Simulation summary

MACE-MPA-0 (machine-learned potential) predicts that Co2MnNi5 (space group #65) has a mean atomic volume of 11.2 Å3/atom. LDA gives Mg4MnSe4Te (space group #82) a mean atomic volume of 26.0 Å3/atom.